Q: What does CCSD(T)//PBE0-D3(BJ) give for the gas-phase reaction AgCl(thf) → AgCl + THF (thf: tetrahydrofuran) (remark: not checked against measurements)?
A: The bond dissociation enthalpy at 298 K is 101.6 kJ/mol.

Q: What does transition-state theory on rev-vdW-DF2//r2SCAN+rVV10 (no better than guessing on published processes) give for the initial uptake of HfCl4 after the inhibitor acetic acid (100 Pa; a full layer wherever it stays) on uncovered W(110) vs. NH₂/NH-terminated amorphous Si₃N₄ (4.3 and 4.3 per nm² respectively) (precursor at 10 Pa) (remark: this method missed its lab check on sticking probabilities; first steps on ideal surfaces, not a film's selectivity; one patch of a glass that a learned potential made; the limits are for a further step that takes 1 s or no time; the slab has a lower form; this approach missed its lab check on selectivity; uptake on Si3N4 may be too high; uptake on W(110) is rough)?
A: The lower limit of log10 of the uptake rate on W(110) over that on Si3N4 (150 °C) is -25.5, the lower limit of log10 of the uptake rate on W(110) over that on Si3N4 (250 °C) is -24.0, the lower limit of log10 of the uptake rate on W(110) over that on Si3N4 (350 °C) is -13.7, the upper limit of log10 of the uptake rate on W(110) over that on Si3N4 (150 °C) is -18.1, the upper limit of log10 of the uptake rate on W(110) over that on Si3N4 (250 °C) is -5.4 and the upper limit of log10 of the uptake rate on W(110) over that on Si3N4 (350 °C) is -4.6.

Q: What does ωB97M-V//r2SCAN+rVV10 give for a neutral P atom on As's site in GaAs (001) (clean, c(4x4) beta reconstruction) (1.28 nm² cell) (remark: r2SCAN+rVV10 missed its lab check)?
A: The segregation energy from the eighth atomic layer to the top atomic layer (negative if favourable) is 0.37 eV, the segregation energy from the eighth atomic layer to the second atomic layer (a fourfold site next to two anions) (negative if favourable) is 0.08 eV, the segregation energy from the eighth atomic layer to the second atomic layer (a threefold site next to one anion) (negative if favourable) is 0.24 eV, the segregation energy from the eighth atomic layer to the fourth atomic layer (negative if favourable) is -0.10 eV and the segregation energy from the eighth atomic layer to the sixth atomic layer (negative if favourable) is 0.01 eV.

Task: estimate the CCSD(T)//ωB97X-D3(BJ) result for gaseous AlH(OH)2 (name: hydridodihydroxoaluminium) (remark: not checked against measurements; a structure keeps a stray imaginary mode).
Answer: adiabatic ionization energy 10.80 eV

Q: What does PBEsol on rescaled r2SCAN geometries give for F bound to a monovacancy in Rh (rhodium) (#225) (F next to 9 Rh, including the vacancy's formation, F taken from F2 gas) (remark: not checked against measurements)?
A: The solution energy (without zero-point energy) is 1.56 eV and the solution energy (with zero-point energy from r2SCAN) is 1.55 eV.

Task: estimate the PBEsol on r2SCAN+rVV10 geometries result for perovskite SrTiO₃ (1 V_Sr + 2 H_i, 4-f.u. supercell) (lowest arrangement found, stress-free, space group Cm, pseudocubic axes a ≤ b ≤ c) (remark: this method missed its lab check).
Answer: optical permittivity along a 5.89, optical permittivity along b 5.44 and optical permittivity along c 4.99

Task: estimate the LAK on r2SCAN geometries result for an O atom (bonded to 1 In, 1 Ga and 1 Zn; 3.48 Å from the defect) at interstitial H (charge -1; as a hydroxyl; nearest metals Ga at 2.5 Å, Ga at 2.7 Å, In at 2.7 Å, Ga at 3.3 Å and Zn at 3.3 Å) in amorphous InGaZnO4 of low density (5.24 g/cm³) (remark: such values missed their lab check; a learned potential made the glass; metals trap two of the electrons, and in HSE06 such forms are almost never as stable as charge +1; includes a lasting rearrangement of the glass).
Answer: quadrupole coupling C_Q of ¹⁷O 4.93 MHz

Task: estimate the HSE06-D3(BJ) on r2SCAN+rVV10 geometries result for bilayer MoSSe with the Se–Se interface (S–Mo–Se/Se–Mo–S) and AbA BcB stacking (sites lettered from the bottom, anions in capitals) (remark: not checked against measurements).
Answer: electrostatic potential step (vacuum above minus below) -34.7 mV

Q: What does DLPNO-CCSD(T)/CBS//B3LYP-D4 plus ωB97M-V/SMD solvation with no outer waters and a literature proton hydration energy give for the acid dissociation [Hf(C₂O₄)(OH)₂(H₂O)₃] ⇌ [Hf(C₂O₄)(OH)₃(H₂O)]⁻ + H₂O + H⁺ in aqueous solution (ligand, in any protonation state: oxalate) (remark: the same calculation in ωB97M-V/SMD missed its lab check; the method's mean absolute error on like measurements is 4.4 log units)?
A: The pKa at 25 °C is 2.4.

Q: What does DFT-r2SCAN give for interstitial Pt diffusion in NiSi (nickel monosilicide) (#62) (axes b < a < c)?
A: The Bader charge of Pt (in the lowest state) is -1.33 e, the magnetic moment of Pt (in the lowest state) is 0.0 μB, the relaxation volume (in the lowest state) is 19.5 Å³, the shortest Pt-Si distance (in the lowest state) is 2.35 Å and the shortest Pt-Ni distance (in the lowest state) is 2.54 Å.

Task: estimate the ωB97M-V//PBE0-D3(BJ) result for the gas-phase reaction Y(NEtMe)3 + NH3 → Y(NH2)(NEtMe)2 + HNEtMe (remark: not checked against measurements).
Answer: reaction enthalpy at 298 K -2.1 kJ/mol, Gibbs energy of reaction at 298 K and 1 bar -14 kJ/mol, Gibbs energy of reaction at 500 K and 1 bar -25 kJ/mol and Gibbs energy of reaction at 700 K and 1 bar -36 kJ/mol

Task: estimate the harmonic transition-state theory on rev-vdW-DF2 result for the reaction Mo((CH3)3CN)2(N(CH3)2)2* → Mo((CH3)3CN)2(N(CH3)2)* + N(CH3)2* on Mo(110) precovered with 4.6 H per nm² (1.75 nm² cell) (remark: this method missed its lab check on clean surfaces' barriers; may be too fast, as any rise to the separated fragments isn't counted).
Answer: log10 of the forward rate constant in s⁻¹ (200 °C) 5.9, log10 of the forward rate constant in s⁻¹ (300 °C) 7.2, log10 of the forward rate constant in s⁻¹ (400 °C) 8.1 and log10 of the reaction probability per collision from the gas (300 °C, if the layer doesn't block it) 0.0

Task: estimate the DFT-HSE06 result for the B interstitial in YAl₃N₄ (#8) (an ordered alloy).
Answer: distance from the B atom to its nearest neighbour, N (charge +1) 1.29 Å, distance from the B atom to its nearest neighbour, N (charge 0) 1.36 Å, distance from the B atom to its nearest neighbour, N (charge -1) 1.42 Å and distance from the B atom to its nearest neighbour, N (charge -2) 1.44 Å

Task: estimate the LAK on r2SCAN geometries result for the Fd-3m germanium host with boron impurities at 3.12% occupancy of the Ge site (1.4×10²¹ cm⁻³) (periodic array of neutral dopants, at the undoped r2SCAN lattice, no spin-orbit coupling, conduction band edge taken at L) (remark: the same calculation in HSE06 missed its lab check).
Answer: theoretical change in the band gap on doping (between the host-like band edges) -0.068 eV

Q: What does DFT-HSE06 give for a C dopant on a N site in AlN (aluminum nitride) (net spin 0 μB at charge +3 and 1 μB at charge +2) (remark: one charge is never the lowest (negative U); the spin is unsure)?
A: The mass-weighted displacement ΔQ between the charge states (+3/+2) is 2.28 amu^½ Å and the largest displacement of an atom between the charge states (+3/+2) is 0.33 Å.

Q: What does DFT-HSE06 give for interstitial vanadium diffusion in zinc-blende SiGe (#216) (an ordered alloy, path: the lowest for long-range travel, charge +2) (remark: not checked against measurements)?
A: The lowest principal value of the saddle's elastic dipole less the ground state's orientation average (positive if it expands the crystal) is 1.6 eV, the middle principal value of the saddle's elastic dipole less the ground state's orientation average (positive if it expands the crystal) is 5.6 eV and the highest principal value of the saddle's elastic dipole less the ground state's orientation average (positive if it expands the crystal) is 6.1 eV.

Q: What does vdW-DF2 give for Cu(100) with adsorbed PH₃ and no other surface species or termination layer (coverage 0.99 per nm², intact)?
A: The shortest bond from adsorbate P to surface Cu is 2.35 Å.

Q: What does r2SCAN+rVV10 give for ZrCp(NMe2)3 adsorbed on dried amorphous SiO2, with strained, exposed Si and 1.4 free OH per nm² (coverage 0.69 per nm², intact) (remark: partly dissociated, with a bond stretched by over 18%; one small patch, and a learned potential made the glass; the surface is metastable, as it has a lower form; at best metastable, as a reacted form is lower in r2SCAN+rVV10)?
A: The deformation energy of the surface is 3.63 eV, the deformation energy of the adsorbate is 2.54 eV, the interaction energy of the deformed adsorbate and surface is -9.64 eV and the nonlocal dispersion term of the adsorption energy is -0.78 eV.

Q: What does CCSD(T)//ωB97X-D3(BJ) give for the gas-phase ion-pair formation e⁻ + HfMe(NMe2) → HfMe⁺ + NMe2⁻ + e⁻ (remark: not checked against measurements; the spin-orbit correction may lower a closed shell slightly too much)?
A: The thermochemical threshold energy at 0 K is 10.06 eV.

Q: What does PBEsol ΔSCF on r2SCAN geometries give for an O atom (bonded to 1 W at 1.96 Å and 2 Zr at 2.07 to 2.14 Å; 1.9 Å into the orthorhombic Hf0.5Zr0.5O2 from the electrode's outer plane that the polarization points away from) in a stack of o-phase Hf₀.₅Zr₀.₅O₂ with W(001) top and bottom electrodes (remark: atoms' shifts narrowly missed their lab check; one small model of the interface; the shift's zero is unsure by a few tenths of an eV)?
A: The core-level O 1s binding-energy shift (relative to the mean line 3 to 5.5 Å from the metal in the orthorhombic Hf0.5Zr0.5O2) is -0.33 eV, the initial-state part of the O 1s shift (relative to the mean line 3 to 5.5 Å from the metal in the orthorhombic Hf0.5Zr0.5O2) is 0.13 eV and the final-state (screening) part of the O 1s shift (relative to the mean line 3 to 5.5 Å from the metal in the orthorhombic Hf0.5Zr0.5O2) is -0.46 eV.

Q: What does rev-vdW-DF2//r2SCAN+rVV10 give for the reaction Hf(MeCp)2Me(OMe) → Hf(MeCp)2(OMe)* + Me* (Hf(MeCp)2Me(OMe) = methoxo(methyl)bis(methylcyclopentadienyl)hafnium) on clean W(110) surface (1.13 nm² cell) (remark: not checked against measurements)?
A: The reaction energy (from the separated reactants to the adsorbed products, with the surface annealed) is -3.72 eV.

Task: estimate the DFT-r2SCAN result for an O atom (bonded to 2 Ga and 1 Zn; to 2 Ga and 2 Zn without the defect; 2.84 Å from the defect) at an O vacancy holding one H (charge -1; as H on metal; the missing O was bonded to 2 Ga and 1 Zn; nearest metals Ga at 1.3 Å, Ga at 2.0 Å, Zn at 2.1 Å, Ga at 3.1 Å and Ga at 3.3 Å) in amorphous Ga-Zn mixed oxide with a molar Ga-to-Zn ratio of 2:1 (remark: not checked against measurements; a learned potential made the glass; metals trap two of the electrons, and in HSE06 such forms are almost never as stable as charge +1; without the cell's charged background, about 0.2 eV higher per unit of positive charge; with the core hole its sign may differ).
Answer: initial-state O 1s binding-energy shift (relative to its element's mean in the defect-free film) -0.51 eV and initial-state O 1s binding-energy shift (relative to the same atom without the defect) -0.09 eV

Task: estimate the r2SCAN+rVV10 result for single Hf atom on freestanding 1T-PtSe₂ monolayer with one Se vacancy in the top Se layer (at the transition state for passing through).
Answer: deformation energy of the sheet 1.64 eV

Q: What does LAK + Boltzmann transport with a constant relaxation time give for niobium trisulfide-HP (#11) (r2SCAN structure, axes b < a < c) (remark: the same calculation in r2SCAN missed its lab check on Hall coefficients for a constant mean free path; without dispersion, so weakly bound layers or chains may lie too far apart; a component's sign depends on the scattering that is assumed; so anisotropic that a polycrystal's value can lie far from the mean; numerically unsure, as it hardly conducts in one direction)?
A: The ordinary weak-field Hall coefficient at 295 K (negative if electron-like) (averaged over directions) is -20.4 ×10⁻¹⁰ m³/C.

Task: estimate the DFT-r2SCAN result for AlB2-type VB2 (P6/mmm) (remark: not checked against measurements).
Answer: product ρλ of resistivity and mean free path (constant mean free path, along a) 7.97 ×10⁻¹⁶ Ω m², product ρλ of resistivity and mean free path (constant mean free path, along c) 6.16 ×10⁻¹⁶ Ω m² and product ρλ of resistivity and mean free path (constant mean free path, averaged over directions) 7.26 ×10⁻¹⁶ Ω m²

Q: What does DFT-PBEsol give for an anatase TiO₂ supercell of 8 formula units with 1 Be and 1 W substituting for Ti (lowest arrangement found, stress-free, space group P1, the ideal anatase cell's axes a ≤ b) (remark: the same calculation in PBEsol on the r2SCAN+rVV10 structure missed its lab check)?
A: The optical permittivity along a is 6.15, the optical permittivity along b is 6.27 and the optical permittivity along c is 5.79.

Q: What does r2SCAN-D4//ωB97X-D3(BJ) give for the polar dissociation of an isolated NbF₅(PH₃) molecule to NbF₅⁻ and PH₃⁺ by electron impact (remark: not checked against measurements)?
A: The thermochemical threshold energy at 0 K is 8.61 eV.

Q: What does r2SCAN with spin–orbit coupling + Boltzmann transport with a constant mean free path give for trigonal barium disilicide (#164) (r2SCAN structure) (remark: the same calculation in r2SCAN missed its lab check)?
A: The ordinary weak-field Hall coefficient at 295 K (negative if electron-like) (field along a) is -0.160 ×10⁻¹⁰ m³/C, the ordinary weak-field Hall coefficient at 295 K (negative if electron-like) (field along c) is -3.29 ×10⁻¹⁰ m³/C and the ordinary weak-field Hall coefficient at 295 K (negative if electron-like) (averaged over directions) is -1.20 ×10⁻¹⁰ m³/C.

Q: What does PBEsol + a Boltzmann size-effect model give for MgCu2-type Al₂Sc (averaged over orientations, single crystal with fully diffuse surfaces) (remark: not checked against measurements; its bulk resistivity comes from a calculation that missed its lab check)?
A: The thin-film resistivity at 295 K (5 nm thick) is 32.1 μΩ cm, the thin-film resistivity at 295 K (10 nm thick) is 25.3 μΩ cm, the thin-film resistivity at 295 K (20 nm thick) is 21.7 μΩ cm and the thin-film resistivity at 295 K (50 nm thick) is 19.6 μΩ cm.

Q: What does DFT-HSE06 give for Hf₀.₅Zr₀.₅O₂, tetragonal, S.G. P42/nmc, cation sites 6.25% Ga and 6.25% Ta (stress-free, one quasi-random Hf14Zr14Ga2Ta2O64 cell) (remark: not checked against measurements; the tetragonal cell is distorted, and is tetragonal only on average)?
A: The theoretical band gap (counting any defect levels) is 5.5 eV.

Task: estimate the DFT-PBEsol result for Ga2O3 (C2/m) (β-gallia-type structure, axes b < c < a, β = 104°, in hydrostatic tension) (remark: not checked against measurements; in r2SCAN an instability sets in before the peak; the crystal gives way abruptly).
Answer: ideal hydrostatic tensile strength (first peak of the true stress) 16.9 GPa and engineering mean linear strain at the peak stress 4.8 %

Task: estimate the r2SCAN-D4//ωB97X-D3(BJ) result for the gas-phase dissociative electron attachment e⁻ + Mo(EtCp)(NO) → Mo(EtCp) + NO⁻ (remark: not checked against measurements; a ground state's spin is unsure).
Answer: thermochemical threshold energy at 0 K 3.56 eV